[DD-PBE0 on HSE06 geometries] 4H-SiC (P63mc), F on C's site next to vanadium (V, which isn't a vacancy) on Si's site, 4H polytype, charge +1, spin 3/2, on the hexagonal site of C and the quasi-cubic site of Si, about C1 symmetry, nucleus: Si with 4 C at 1.86 to 1.89 Å, 3.12 Å from the atom with the most spin (remark: this charge is never the stable one; a state with opposed spins is lower; the ground state is unsure): net spin on the atom (in its Voronoi cell) = 0.018 electrons
[r2SCAN+rVV10] OH-terminated α-cristobalite SiO2(101) with 4.9 single Si-OH groups per nm², band of the skeletal bend at C bonded to three C and Hf (mixed with the skeletal bend at CH bonded to two C and Hf; 2 modes per cell) at the reacting site after the step O-H* + Hf(MeCp)2Me(OMe) → O-Hf(MeCp)2Me* + MeOH, 1.6 nm² surface cell (remark: such values missed their lab check in r2SCAN+rVV10; the product may have lower forms): harmonic wavenumber (intensity-weighted mean) = 631 cm-1, harmonic wavenumber with D in place of H = 556 cm-1
[r2SCAN] cubic MgO (Fm-3m), vacancy–titanium defect pair (Va_Mg–Ti_Mg), most stable geometry for each charge state (remark: not checked against measurements): lowest principal value of the elastic dipole (positive if it expands the crystal) (charge 0) = -0.5 eV, middle principal value of the elastic dipole (positive if it expands the crystal) (charge 0) = 0.9 eV, highest principal value of the elastic dipole (positive if it expands the crystal) (charge 0) = 2.2 eV
[HSE06 at r2SCAN's lattice] zinc blende InP, phosphorus–carbon defect pair (P_In–C_P), charge +1, C3v symmetry, local vibrational mode: the 2nd highest of 8 found about its light atoms, 2-fold degenerate (remark: further local modes may be missing): harmonic wavenumber (64-site cell, one k-point) = 470 cm-1
[RPBE] isolated W adatom on Zr(0001) (remark: the same calculation in r2SCAN+rVV10 missed its lab check on barriers; the program warned about an electronic state; functionals disagree on its spin; the slab's magnetism may be an artefact): hopping diffusion barrier in the easiest direction = 0.324 eV, barrier for exchange with a surface atom = 0.486 eV
[PBEsol] amorphous InGaZnO4 slab bearing 6.9 OH per square nanometer of surface, band of the O-H stretch of OH bonded to Ga (one mode per cell) at the reacting site before the step O-H* + O-SiMe2(NMe2)* → (O)2SiMe2* + HNMe2 (earlier: SiMe2(NMe2)2 binds at O-H and loses NMe2 as HNMe2), 1.2 nm² surface cell (remark: not checked against measurements; one small patch, and a learned potential made the glass; rough, from few k-points): infrared intensity (per cell, summed over both in-plane directions) = 76 km/mol
[PBEsol ΔSCF on r2SCAN+rVV10 geometries] bare AlN(10-10), C atom (in C9H24HfN3; bonded to 2 H, N and C; one of 3 alike) of reacted Hf(NEtMe)4 (split into C9H24HfN3 (on Al and N) and C3H8N (on Al)), coverage 0.59 per nm² (remark: not checked against measurements; other products may be lower): core-level C 1s binding-energy shift (relative to C bonded to 2 H, N and C in gaseous Hf(NEtMe)4) = -0.03 eV
[r2SCAN molecular dynamics] GaAs(110) with one OH on each top Ga and one H on each top As, recoil ejection of H from the surface, outermost H atom with 1 H-O bond to the surface, 6.189 eV recoil along the outward surface normal, 1.35 nm² cell, 0 K, single trajectory: greatest force pulling the H back = 5.26 eV/Å, rise of the H at the greatest force = 0.71 Å, angle of its flight from the normal (as the H comes clear) = 61 degrees, kinetic energy of its lateral motion (as the H comes clear) = 0.69 eV, kinetic energy of the slab (as the H comes clear) = 0.07 eV, largest displacement in the slab (as the H comes clear) = 0.20 Å
[LAK on r2SCAN geometries] amorphous Ga-Zn-O with Ga:Zn = 5:1, O atom (bonded to 2 Ga at 1.79 to 1.83 Å), no defects, quench #5 (remark: such values missed their lab check; a learned potential made the glass): quadrupole coupling C_Q of ¹⁷O = -4.68 MHz
[r2SCAN] amorphous In-Ga-Zn oxide (In:Ga:Zn = 1:1:2), O atom (bonded to 1 Ga and 3 Zn; 2.88 Å from the defect) at an O vacancy with one H 2.2 Å away (charge -1; as H on metal; the missing O was bonded to 2 Ga and 1 Zn; the metals nearest to the vacant site are Ga at 1.6 Å, Zn at 1.7 Å, Ga at 2.7 Å, Zn at 3.1 Å and Zn at 3.2 Å) (remark: such values missed their lab check; a learned potential made the glass; metals trap two of the electrons, and in HSE06 such forms are almost never as stable as charge +1; includes a lasting rearrangement of the glass): quadrupole coupling C_Q of ¹⁷O = -2.94 MHz, field-gradient asymmetry η = 0.54
[RPBE] Cu atom migration along the coincidence-matched Ir(111)/TiN(111) heterointerface with N-terminated TiN, 16:13 surface unit cells, twist angle 13.9°, in-plane strain in TiN of 0.8% and 0.8% (remark: the same calculation in r2SCAN missed its lab check; an idealized interface): energy of the substitutional Cu above the most stable state of Cu there = 0.04 eV, energy of the Cu interstitial or interstitialcy above the most stable state of Cu there = 0.00 eV
[r2SCAN+rVV10] short-circuited Rh/o-Hf0.5Zr0.5O2/Rh heterostructure (polar Pca2_1 phase, all layers (111)-oriented), 6 cation planes thick, ordered alloy, fcc Rh strained to fit the film, abrupt single-domain model, polarization counted from cubic fluorite, with 1/2 N added for each outermost cation at its top interface, polarized away from the top interface, at the interface that the polarization points away from (remark: not checked against measurements): distance from the film's outermost cations to the electrode's first plane = 3.19 Å, buckling of the electrode's first plane = 0.39 Å, Bader charge of the nearer half of the electrode = 3.93 e/nm², mean Bader charge of the film's outermost N = -0.83 e, mean Bader charge of the film's outermost O = -1.23 e, greatest height of the film's N beyond its outermost cations = 2.25 Å
[r2SCAN on HSE06 geometries] rutile TiO2, ruthenium substituting for titanium (Ru_Ti), charge +3, spin 1/2, about Cs symmetry, nucleus: O with 3 Ti at 1.88 to 1.99 Å, 5.45 Å from the atom with the most spin, mean of 4 alike (remark: in a test radical the isotropic part was over 25% off the all-electron value): isotropic ¹⁷O hyperfine coupling a = -1.82 MHz, axial ¹⁷O hyperfine coupling b (A∥ = a + 2b) = -0.21 MHz
[r2SCAN+rVV10] clean Si(111)-2x2, adatom model, reaction B(CH3)3(g) → B(CH3)2* + CH3* (dissociative adsorption; B(CH3)2 goes to the Si rest atom and CH3 to the Si adatom) at an adatom and the nearest rest atom (bare Si and bare Si), 1.54 nm² supercell (remark: this method missed its lab check on barriers): activation barrier (from the adsorbed state) = 0.83 eV, transition-state energy (relative to the separated reactants) = 0.19 eV, reverse barrier = 1.94 eV, overall barrier (largest rise from any state to a later one) = 0.83 eV
[r2SCAN on HSE06 geometries] wurtzite GaN (P63mc), Si on Ga's site next to interstitial N, charge +1, spin 1/2, about Cs symmetry, nucleus: Ga with 4 N at 1.90 to 1.92 Å, 1.9 Å from the atom with the most spin, mean of 2 alike (remark: the isotropic part lacks core polarization; in a test radical the isotropic part was over 25% off the all-electron value): isotropic ⁶⁹Ga hyperfine coupling a = -83.9 MHz, axial ⁶⁹Ga hyperfine coupling b (A∥ = a + 2b) = -2.27 MHz
[r2SCAN] Sn segregant at the Ta-terminated Mo(110)/WC-type TaN(0001) coincidence interface, area per solute 1.05 nm², supercell with 15:14 surface cells, rotation angle 0.4°, in-plane strains in TaN of 1.4% and -0.7% (remark: not checked against measurements; an idealized interface, with no sites tried inside the TaN): segregation energy from a substitutional site in bulk Mo (negative if bound) (most stable site) = -0.46 eV